GeN4Si2 [P21/m] by DFT (PBEsol) → cell length a 7.744 Å, b-axis lattice constant 2.966 Å, cell parameter along the c axis 7.775 Å